DFT results

According to MS2, ordered Sn0.5Ge0.5 [F-43m, no. 216] (remark: doubtful) has a DOS near EF (about ±0.2 eV) of 0.017 states/eV per atom.
According to revPBE+D3(BJ), AuCuCd2Pb2(110) [F222, no. 22] (9.5 Å film) (remark: doubtful) has a DOS near EF (about ±0.2 eV) of 0.487 states/eV per atom.